Computed values

Fe4CdB4Pb (Cmmm)
functional: r2SCAN
density of states within about 0.2 eV of the Fermi level: 0.613 states/eV per atom
spin polarisation near the Fermi level: -42.98 %
largest spin moment on one atom: 1.828 μB